Relaxed structures from a DFT study of HBr adsorbed on hydroxylated tetragonal SrTiO3(001), SrO-ended, with 3.3 OH that bridge two Sr and 3.3 lattice OH per nm²

They can include metastable forms and reference structures, such as a clean host or a free molecule. Learned potentials proposed many of the starting structures, and made any amorphous part.

A slab (BrH17O64Sr24Ti16), relaxed in r2SCAN+rVV10 with the first 52 atoms held:
122
Lattice="11.0046 0 0 0 11.0046 0 0 0 30" pbc="T T F"
H 7.202 3.811 5.001
H 1.052 4.454 5.002
H 1.699 9.312 5
H 6.559 9.95 5.001
O 7.132 3.881 5.954
O 1.125 4.382 5.954
O 1.627 9.383 5.953
O 6.628 9.88 5.954
H 8.071 2.937 6.75
H 2.567 8.441 6.75
H 5.689 10.823 6.749
H 0.185 5.322 6.752
O 5.189 0.32 7.47
O 8.568 2.433 7.471
O 10.689 5.822 7.472
O 3.065 7.939 7.47
Sr 2.659 0.046 7.571
O 10.838 0.168 7.592
O 2.918 2.586 7.591
Sr 0.096 2.71 7.569
Sr 5.461 2.849 7.569
Sr 2.797 5.41 7.571
Sr 8.16 5.549 7.572
O 5.336 5.67 7.591
O 8.421 8.091 7.593
Sr 5.598 8.211 7.57
Sr 10.963 8.352 7.569
Sr 8.299 10.91 7.571
O 6.912 4.096 9.231
O 1.341 4.164 9.23
O 1.41 9.598 9.231
O 6.843 9.667 9.232
Ti 10.989 0.018 9.427
O 6.875 1.38 9.446
Ti 2.769 2.735 9.428
O 9.629 4.127 9.438
Ti 5.487 5.519 9.428
O 1.373 6.882 9.445
Ti 8.273 8.237 9.431
O 4.128 9.629 9.438
Ti 5.491 0.014 9.511
O 1.373 1.379 9.488
Ti 8.268 2.739 9.513
O 4.128 4.127 9.488
Ti 10.993 5.516 9.513
O 6.875 6.882 9.488
Ti 2.765 8.243 9.513
O 9.63 9.63 9.49
O 4.135 1.363 9.721
O 9.615 1.387 9.721
O 4.112 6.889 9.72
O 9.636 6.866 9.723
Sr 2.75 0.051 11.432
Sr 0.041 2.756 11.442
Sr 5.463 2.807 11.444
O 2.587 2.9 11.435
O 8.117 2.899 11.402
O 0.171 5.373 11.427
O 5.642 5.366 11.433
Sr 2.788 5.451 11.443
Sr 8.197 5.541 11.446
Sr 5.552 8.215 11.441
Sr 10.955 8.255 11.433
O 2.601 8.413 11.445
O 8.104 8.419 11.436
O 5.627 10.829 11.426
Sr 8.246 10.963 11.44
O 0.189 10.822 11.454
O 9.647 1.352 13.143
O 4.13 1.355 13.16
O 4.106 6.897 13.19
O 9.644 6.868 13.162
Ti 10.988 0.017 13.305
O 6.87 1.389 13.316
O 9.629 4.125 13.337
Ti 5.516 0.039 13.363
O 1.376 1.353 13.399
Ti 8.254 2.747 13.355
O 4.121 4.131 13.371
Ti 5.481 5.524 13.431
Ti 10.965 5.488 13.366
O 6.87 6.894 13.376
Ti 2.747 8.257 13.353
O 9.665 9.62 13.385
Ti 2.737 2.757 13.461
O 1.375 6.879 13.453
Ti 8.25 8.273 13.459
O 4.139 9.625 13.466
O 1.333 4.148 13.648
O 6.911 4.105 13.59
O 6.87 9.686 13.649
O 1.41 9.608 13.651
Sr 2.778 0.075 15.216
Sr 10.939 8.239 15.218
O 10.83 0.159 15.348
O 8.495 2.49 15.264
O 2.927 2.594 15.283
Sr 5.464 2.89 15.332
Sr 2.807 5.431 15.309
O 5.36 5.643 15.279
Sr 8.125 5.556 15.327
O 8.419 8.092 15.283
Sr 5.566 8.192 15.3
O 5.283 0.376 15.382
O 10.642 5.738 15.383
Sr 0.049 2.709 15.517
O 3.018 7.979 15.455
Sr 8.284 10.941 15.535
H 8.019 2.989 16.054
H 0.198 5.313 16.128
H 2.508 8.502 16.121
H 0.298 10.71 16.091
H 5.688 10.806 16.127
O 1.402 9.617 16.79
O 7.202 3.824 16.896
O 1.19 4.511 16.913
O 6.469 9.802 16.919
H 1.311 9.705 17.742
H 7.498 3.527 17.763
H 1.048 4.453 17.86
H 6.513 9.939 17.867
Br 9.649 1.361 18.088

A slab (BrH17O64Sr24Ti16), relaxed in r2SCAN+rVV10 with the first 52 atoms held:
122
Lattice="11.0046 0 0 0 11.0046 0 0 0 30" pbc="T T F"
H 7.202 3.811 5.001
H 1.052 4.454 5.002
H 1.699 9.312 5
H 6.559 9.95 5.001
O 7.132 3.881 5.954
O 1.125 4.382 5.954
O 1.627 9.383 5.953
O 6.628 9.88 5.954
H 8.071 2.937 6.75
H 2.567 8.441 6.75
H 5.689 10.823 6.749
H 0.185 5.322 6.752
O 5.189 0.32 7.47
O 8.568 2.433 7.471
O 10.689 5.822 7.472
O 3.065 7.939 7.47
Sr 2.659 0.046 7.571
O 10.838 0.168 7.592
O 2.918 2.586 7.591
Sr 0.096 2.71 7.569
Sr 5.461 2.849 7.569
Sr 2.797 5.41 7.571
Sr 8.16 5.549 7.572
O 5.336 5.67 7.591
O 8.421 8.091 7.593
Sr 5.598 8.211 7.57
Sr 10.963 8.352 7.569
Sr 8.299 10.91 7.571
O 6.912 4.096 9.231
O 1.341 4.164 9.23
O 1.41 9.598 9.231
O 6.843 9.667 9.232
Ti 10.989 0.018 9.427
O 6.875 1.38 9.446
Ti 2.769 2.735 9.428
O 9.629 4.127 9.438
Ti 5.487 5.519 9.428
O 1.373 6.882 9.445
Ti 8.273 8.237 9.431
O 4.128 9.629 9.438
Ti 5.491 0.014 9.511
O 1.373 1.379 9.488
Ti 8.268 2.739 9.513
O 4.128 4.127 9.488
Ti 10.993 5.516 9.513
O 6.875 6.882 9.488
Ti 2.765 8.243 9.513
O 9.63 9.63 9.49
O 4.135 1.363 9.721
O 9.615 1.387 9.721
O 4.112 6.889 9.72
O 9.636 6.866 9.723
Sr 2.694 0.032 11.437
Sr 0.049 2.714 11.435
Sr 5.458 2.796 11.418
O 2.589 2.904 11.422
O 8.084 2.883 11.441
O 0.162 5.358 11.418
O 5.656 5.357 11.448
Sr 2.79 5.459 11.434
Sr 8.206 5.552 11.436
Sr 5.549 8.219 11.44
Sr 10.97 8.311 11.435
O 2.603 8.395 11.426
O 8.088 8.401 11.437
O 0.145 10.857 11.435
O 5.686 10.882 11.433
Sr 8.294 10.954 11.441
O 4.177 1.399 13.138
O 9.631 1.421 13.177
O 4.146 6.895 13.18
O 9.656 6.88 13.152
Ti 8.241 2.744 13.341
Ti 11.001 5.508 13.331
O 4.113 9.645 13.344
Ti 10.97 0.026 13.447
O 1.391 1.351 13.36
Ti 2.754 2.726 13.415
O 4.102 4.141 13.355
O 9.626 4.158 13.372
Ti 5.489 5.498 13.427
O 1.409 6.863 13.385
O 6.887 6.857 13.421
Ti 2.751 8.229 13.356
Ti 8.269 8.257 13.449
O 9.614 9.653 13.366
Ti 5.461 10.971 13.365
O 6.927 1.374 13.547
O 1.333 4.142 13.61
O 6.883 4.091 13.594
O 1.399 9.58 13.642
O 6.834 9.65 13.645
Sr 5.378 2.733 15.224
Sr 8.301 5.539 15.213
Sr 2.622 0.025 15.334
O 5.121 0.223 15.343
O 10.825 0.178 15.284
O 2.886 2.573 15.255
Sr 0.128 2.717 15.32
Sr 2.782 5.399 15.296
O 5.318 5.549 15.335
O 8.448 8.115 15.269
Sr 10.952 8.359 15.319
O 8.624 2.783 15.437
O 10.772 5.828 15.366
O 3.083 7.953 15.378
Sr 5.625 8.148 15.355
Sr 8.254 10.939 15.371
H 0.23 5.317 16.115
H 2.572 8.431 16.111
H 5.654 10.742 16.074
H 8.087 2.657 16.246
H 6.143 5.386 16.727
O 1.129 4.389 16.911
O 1.618 9.339 16.91
O 6.552 9.82 16.862
O 6.929 5.391 17.353
H 6.503 10.143 17.764
Br 6.739 2.1 17.911
H 1.06 4.447 17.865
H 6.871 4.57 17.869
H 1.692 9.286 17.864

A slab (BrH17O64Sr24Ti16), relaxed in r2SCAN+rVV10 with the first 52 atoms held:
122
Lattice="11.0046 0 0 0 11.0046 0 0 0 30" pbc="T T F"
H 7.202 3.811 5.001
H 1.052 4.454 5.002
H 1.699 9.312 5
H 6.559 9.95 5.001
O 7.132 3.881 5.954
O 1.125 4.382 5.954
O 1.627 9.383 5.953
O 6.628 9.88 5.954
H 8.071 2.937 6.75
H 2.567 8.441 6.75
H 5.689 10.823 6.749
H 0.185 5.322 6.752
O 5.189 0.32 7.47
O 8.568 2.433 7.471
O 10.689 5.822 7.472
O 3.065 7.939 7.47
Sr 2.659 0.046 7.571
O 10.838 0.168 7.592
O 2.918 2.586 7.591
Sr 0.096 2.71 7.569
Sr 5.461 2.849 7.569
Sr 2.797 5.41 7.571
Sr 8.16 5.549 7.572
O 5.336 5.67 7.591
O 8.421 8.091 7.593
Sr 5.598 8.211 7.57
Sr 10.963 8.352 7.569
Sr 8.299 10.91 7.571
O 6.912 4.096 9.231
O 1.341 4.164 9.23
O 1.41 9.598 9.231
O 6.843 9.667 9.232
Ti 10.989 0.018 9.427
O 6.875 1.38 9.446
Ti 2.769 2.735 9.428
O 9.629 4.127 9.438
Ti 5.487 5.519 9.428
O 1.373 6.882 9.445
Ti 8.273 8.237 9.431
O 4.128 9.629 9.438
Ti 5.491 0.014 9.511
O 1.373 1.379 9.488
Ti 8.268 2.739 9.513
O 4.128 4.127 9.488
Ti 10.993 5.516 9.513
O 6.875 6.882 9.488
Ti 2.765 8.243 9.513
O 9.63 9.63 9.49
O 4.135 1.363 9.721
O 9.615 1.387 9.721
O 4.112 6.889 9.72
O 9.636 6.866 9.723
Sr 2.752 0.045 11.429
Sr 0.039 2.756 11.441
Sr 5.479 2.8 11.434
O 2.581 2.904 11.421
O 8.142 2.899 11.422
O 5.652 5.341 11.419
O 0.144 5.36 11.423
Sr 2.78 5.455 11.437
Sr 8.199 5.529 11.437
Sr 5.548 8.225 11.435
Sr 10.959 8.257 11.442
O 2.595 8.43 11.444
O 8.116 8.438 11.427
O 5.627 10.834 11.422
O 0.167 10.815 11.476
Sr 8.255 10.966 11.45
O 4.129 1.362 13.138
O 9.624 6.856 13.137
O 9.657 1.355 13.173
O 4.096 6.892 13.165
Ti 11.003 0.003 13.33
O 6.876 1.392 13.309
O 4.137 4.125 13.334
O 6.854 6.882 13.317
Ti 5.529 0.031 13.367
O 1.375 1.369 13.382
Ti 8.264 2.734 13.37
Ti 2.774 2.756 13.421
O 9.649 4.102 13.411
Ti 5.479 5.532 13.411
Ti 10.981 5.526 13.359
O 1.356 6.889 13.403
Ti 8.253 8.244 13.44
Ti 2.737 8.263 13.372
O 4.125 9.634 13.47
O 9.657 9.627 13.469
O 6.934 4.093 13.614
O 1.353 4.175 13.609
O 6.854 9.679 13.623
O 1.393 9.616 13.689
Sr 2.799 0.121 15.221
O 8.322 8.023 15.239
O 2.934 2.637 15.257
Sr 0.083 2.77 15.303
Sr 5.475 2.903 15.32
Sr 2.799 5.406 15.302
O 5.346 5.631 15.256
Sr 8.132 5.55 15.328
Sr 5.551 8.169 15.286
O 10.861 0.282 15.418
O 5.298 0.407 15.362
O 8.525 2.396 15.36
O 10.671 5.776 15.376
O 2.994 7.925 15.416
Sr 10.893 8.288 15.399
Sr 8.279 10.803 15.525
H 8.059 2.914 16.101
H 0.191 5.313 16.121
H 2.536 8.515 16.082
H 0.32 10.772 16.116
H 5.663 10.838 16.13
O 1.613 9.666 16.75
O 7.173 3.86 16.909
O 1.127 4.429 16.9
O 6.358 9.781 16.876
H 1.307 9.617 17.662
H 6.708 9.743 17.769
H 7.258 3.78 17.86
H 1.047 4.496 17.853
Br 9.599 9.502 18.026

A slab (BrH17O64Sr24Ti16), relaxed in r2SCAN+rVV10 with the first 52 atoms held:
122
Lattice="11.0046 0 0 0 11.0046 0 0 0 30" pbc="T T F"
H 7.202 3.811 5.001
H 1.052 4.454 5.002
H 1.699 9.312 5
H 6.559 9.95 5.001
O 7.132 3.881 5.954
O 1.125 4.382 5.954
O 1.627 9.383 5.953
O 6.628 9.88 5.954
H 8.071 2.937 6.75
H 2.567 8.441 6.75
H 5.689 10.823 6.749
H 0.185 5.322 6.752
O 5.189 0.32 7.47
O 8.568 2.433 7.471
O 10.689 5.822 7.472
O 3.065 7.939 7.47
Sr 2.659 0.046 7.571
O 10.838 0.168 7.592
O 2.918 2.586 7.591
Sr 0.096 2.71 7.569
Sr 5.461 2.849 7.569
Sr 2.797 5.41 7.571
Sr 8.16 5.549 7.572
O 5.336 5.67 7.591
O 8.421 8.091 7.593
Sr 5.598 8.211 7.57
Sr 10.963 8.352 7.569
Sr 8.299 10.91 7.571
O 6.912 4.096 9.231
O 1.341 4.164 9.23
O 1.41 9.598 9.231
O 6.843 9.667 9.232
Ti 10.989 0.018 9.427
O 6.875 1.38 9.446
Ti 2.769 2.735 9.428
O 9.629 4.127 9.438
Ti 5.487 5.519 9.428
O 1.373 6.882 9.445
Ti 8.273 8.237 9.431
O 4.128 9.629 9.438
Ti 5.491 0.014 9.511
O 1.373 1.379 9.488
Ti 8.268 2.739 9.513
O 4.128 4.127 9.488
Ti 10.993 5.516 9.513
O 6.875 6.882 9.488
Ti 2.765 8.243 9.513
O 9.63 9.63 9.49
O 4.135 1.363 9.721
O 9.615 1.387 9.721
O 4.112 6.889 9.72
O 9.636 6.866 9.723
Sr 2.693 0 11.437
Sr 0.058 2.697 11.444
Sr 5.443 2.753 11.428
O 2.613 2.931 11.44
O 0.136 5.329 11.425
Sr 2.749 5.492 11.446
Sr 8.251 5.556 11.431
Sr 0.01 8.308 11.437
Sr 5.514 8.256 11.433
O 2.631 8.372 11.376
O 8.068 8.384 11.437
O 0.114 10.896 11.427
O 5.688 10.885 11.418
Sr 8.304 10.946 11.441
O 8.092 2.916 11.455
O 5.679 5.332 11.49
O 9.647 6.872 13.141
O 4.138 1.366 13.157
O 9.604 1.402 13.247
O 4.157 6.866 13.205
Ti 5.485 0.003 13.334
Ti 5.491 5.503 13.334
O 4.154 9.643 13.321
O 9.614 9.648 13.342
O 1.36 1.383 13.365
O 6.866 1.406 13.429
Ti 8.254 2.737 13.36
O 4.144 4.139 13.436
O 9.604 4.139 13.43
Ti 10.994 5.505 13.353
O 1.385 6.857 13.392
Ti 8.268 8.254 13.445
Ti 0.01 10.981 13.425
Ti 2.74 2.759 13.46
O 6.867 6.862 13.463
Ti 2.766 8.233 13.469
O 1.379 9.615 13.483
O 1.339 4.154 13.648
O 6.856 9.669 13.633
O 6.88 4.13 13.729
Sr 5.408 2.737 15.233
Sr 8.271 5.595 15.248
Sr 2.704 10.996 15.246
O 10.936 0.033 15.312
O 2.899 2.546 15.276
Sr 0.08 2.622 15.309
O 10.745 5.796 15.342
O 8.482 8.119 15.268
O 2.921 8.22 15.262
Sr 0.016 8.297 15.317
Sr 5.508 8.299 15.315
Sr 8.339 10.887 15.315
O 5.197 0.248 15.363
Sr 2.633 5.537 15.449
O 8.521 2.458 15.47
O 5.197 5.77 15.514
H 8.002 2.992 16.115
H 0.154 5.212 16.085
H 5.718 10.8 16.114
H 5.727 5.258 16.166
O 6.878 4.122 16.814
O 0.936 4.23 16.893
O 6.666 9.921 16.898
O 2.836 10.149 17.648
H 2.441 9.245 17.738
H 6.909 4.113 17.773
H 0.899 4.61 17.775
H 6.542 9.954 17.848
Br 1.239 7.401 18.021
H 2.683 10.561 18.502
